Calculated properties

When the (100) face of HfO2 [Pca2_1] (d_slab = 10.4 Å) is calculated with PBE, the ionisation energy is 7.13 eV. When a 2D form of MoSSe [P-3m1] (2 ML) is calculated with rVV10, the ionisation energy is 5.93 eV. When a 2D form of GeBiSbTe4 [R3m] (2 ML) is calculated with HSE06@PBE (remark: doubtful), the ionisation energy is 4.85 eV. When a 2D form of rhombohedral GeSb2Te4 (layer number N = 1) is calculated with r2SCAN, the ionisation energy is 5.01 eV. When the (001) surface of GeSiO4 [P-421m] (11.2 Å film) is calculated with PBEsol, the ionisation energy is 6.43 eV. When the (100) surface of ZrGeO4 [Cmmm] (13.1 Å film) is calculated with SCAN, the ionisation energy is 8.19 eV. When the (010) face of GaAl2PAs2 [Imm2] (d_slab = 12.0 Å) is calculated with HSE06@PBE, the ionisation energy is 5.68 eV. We ran HSE06@PBE on the (110) face of Cs2HgO2 [I4/mmm] (d_slab = 6.4 Å) and found that its ionisation energy is 4.74 eV.